PBE0-D3(BJ)//ωB97X-D3(BJ) predicts that the gas-phase dissociation AsMe2(NEt2) → AsMe2 + NEt2 (remark: not checked against measurements) has an energy required to break the bond at T = 0 K of 2.24 eV.

CCSD(T)//ωB97X-D3(BJ) predicts that AlCl3·OC4H8 → AlCl3 + OC4H8 (gas phase) (thf: tetrahydrofuran) (remark: not checked against measurements) has an energy required to break the bond at T = 0 K of 1.62 eV.

PBE0-D3(BJ)//ωB97X-D3(BJ) gives the gas-phase dissociation ZrH(iPr)3 → ZrH(iPr)2 + iPr (remark: not checked against measurements) an energy required to break the bond at T = 0 K of 2.65 eV.

PBE0-D3(BJ)//ωB97X-D3(BJ) predicts that the gas-phase dissociation TiH(iPr)3 → TiH(iPr)2 + iPr (remark: not checked against measurements) has an energy required to break the bond at T = 0 K of 2.17 eV.

PBE0-D3(BJ)//ωB97X-D3(BJ) gives the gas-phase dissociation TeH(NHtBu) → Te(NHtBu) + H (remark: not checked against measurements) an energy required to break the bond at T = 0 K of 2.45 eV.

CCSD(T)//ωB97X-D3(BJ) predicts that the gas-phase dissociation SbCl2(NEt2) → SbCl(NEt2) + Cl (remark: not checked against measurements) has an energy required to break the bond at T = 0 K of 3.50 eV.

PBE0-D3(BJ)//ωB97X-D3(BJ) gives the gas-phase dissociation Co(CO)(NO)(PMe3) → Co(NO)(PMe3) + CO (remark: not checked against measurements) an energy required to break the bond at T = 0 K of 1.67 eV.

r2SCAN-D4//ωB97X-D3(BJ) predicts that the gas-phase dissociation Te(OH)(OtBu) → Te(OH) + OtBu (remark: not checked against measurements) has an energy required to break the bond at T = 0 K of 2.31 eV.

CCSD(T)//ωB97X-D3(BJ) predicts that the gas-phase dissociation SbH2(NHtBu) → SbH2 + NHtBu (remark: not checked against measurements) has an energy required to break the bond at T = 0 K of 2.36 eV.

CCSD(T)//ωB97X-D3(BJ) gives the gas-phase dissociation MoCl3(NCMe) → MoCl2(NCMe) + Cl (NCMe: acetonitrile) (remark: not checked against measurements) an energy required to break the bond at T = 0 K of 2.96 eV.

r2SCAN-D4//ωB97X-D3(BJ) gives the gas-phase dissociation NbF4(OtBu) → NbF3(OtBu) + F (remark: not checked against measurements) an energy required to break the bond at T = 0 K of 5.59 eV.

ωB97M-V//ωB97X-D3(BJ) gives the gas-phase dissociation Pt(OH)(dmap) → Pt(dmap) + OH (dmap: 1-dimethylamino-2-propoxo) (remark: not checked against measurements) an energy required to break the bond at T = 0 K of 3.94 eV.

ωB97M-V//ωB97X-D3(BJ) predicts that the gas-phase dissociation Cu(acac)(C2Me2) → Cu(acac) + MeC≡CMe (C2Me2: 2-butyne, acac: acetylacetonato) (remark: not checked against measurements) has an energy required to break the bond at T = 0 K of 1.53 eV.

PBE0-D3(BJ)//ωB97X-D3(BJ) predicts that the gas-phase dissociation CrO2(OH)(OiPr) → CrO2(OiPr) + OH (remark: not checked against measurements; the double hybrid and the other functionals disagree) has an energy required to break the bond at T = 0 K of 3.31 eV.

ωB97M-V//ωB97X-D3(BJ) gives the gas-phase dissociation WCl4(OiPr)2 → WCl4(OiPr) + OiPr (remark: not checked against measurements) an energy required to break the bond at T = 0 K of 2.80 eV.

r2SCAN-D4//ωB97X-D3(BJ) gives the reaction ScCl2(NiPr2)(g) → ScCl(NiPr2)(g) + Cl(g) (remark: not checked against measurements) an energy required to break the bond at T = 0 K of 5.37 eV.